rutile TiO2 [No. 136], Ta_{Ti}, charge 0, spin 1/2, about C2v symmetry, nucleus: Ti with 6 O at 1.86 to 2.03 Å, 2.86 Å from the atom with the most spin, the higher in isotropic coupling's size of 2 such by r2SCAN on HSE06 geometries (remark: not checked against measurements; the defect's images may have set the spin's place) => CQ(⁴⁷Ti) 22.2 MHz
tetragonal TiSrO3, Pt_{Ti}, charge +1, spin 1/2, about C1 symmetry, nucleus: Ti with 6 O at 1.84 to 2.07 Å, 3.98 Å from the atom with the most spin by r2SCAN on HSE06 geometries (remark: not checked against measurements; some of the distortion may be the host's own) => CQ(⁴⁷Ti) 8.06 MHz
HfSiO4 [I41/amd], Ti on Hf's site, charge -2, spin 1, about Cs symmetry, nucleus: Ti with 8 O at 2.12 to 2.71 Å, part of the defect and with the most spin by DD-PBE0 on HSE06 geometries (remark: not checked against measurements) => CQ(⁴⁷Ti) -42.2 MHz
baddeleyite-type HfO2, nearest-neighbor F_{O}–Ti_{Hf} pair, charge 0, spin 1/2, on the O site with 3 Hf at a mean 2.08 Å, about C1 symmetry, nucleus: Ti with 6 O at 2.00 to 2.32 Å and 1 F at 2.21 Å, part of the defect and with the most spin by PBEsol on HSE06 geometries (remark: not checked against measurements; the sign means little, as η is near 1) => CQ(⁴⁷Ti) -45.2 MHz